Calculated properties

Q: What does r²SCAN give for BaAgAu10 in Pmmm?
A: The D(EF) with spin-orbit interaction is 0.25 per eV per atom.

Q: What does r²SCAN give for ZrPtAl2 in Pnma?
A: The D(EF) with spin-orbit interaction is 0.15 per eV per atom and the cohesive energy per atom with spin-orbit coupling (SOC) is 5.41 eV per atom.

Q: What does r²SCAN give for Ta2NbAl in P4/mmm?
A: The D(EF) with spin-orbit interaction is 0.58 per eV per atom and the cohesive energy per atom with spin-orbit coupling (SOC) is 6.43 eV per atom.

Q: What does r²SCAN give for tetragonal Ta4FeP in P4/mcc?
A: The D(EF) with spin-orbit interaction is 0.48 per eV per atom and the cohesive energy per atom with spin-orbit coupling (SOC) is 6.73 eV per atom.